Formula	Space group	Functional	Result
orthorhombic Al9Cu2Y3	Immm	r²SCAN	ε′(633 nm) 1.5; optical dielectric constant (imaginary part, 633 nm) 30
monoclinic Ca2Cs2S6U	C2/m	r2SCAN+rVV10	valence-band separation Ev1 − Ev2 0.17 eV
tetragonal CrFeMn2N	P4/mmm	r²SCAN	CIE 1976 lightness 75; a* value 0.00; CIELAB b* 3; C* 3
MgTi3V5O16	P1	r2SCAN+U	electron mass 6° off the a-axis 1.5 m_0; electron effective mass at 6° from the normal to the ac plane 7.1 m_0
monoclinic CaO6PaSr2	P21/c	HSE	theoretical minimum direct energy gap 0.55 eV
orthorhombic La3NSb	Cmmm	r2SCAN+rVV10	mean atoms-in-molecules (AIM) basin volume for La 24.8 Å^3; mean atoms-in-molecules (AIM) basin volume for Sb 41.6 Å^3; mean atoms-in-molecules (AIM) basin volume for N 14.6 Å^3
Li3PrPm2Te6	C2/m	r2SCAN+rVV10	heat of formation -1.53 eV/atom
monoclinic Ba2BiPSn	P21/m	r2SCAN+rVV10	CIE 1976 lightness 68; a* value 1; CIELAB b* -2; C* 2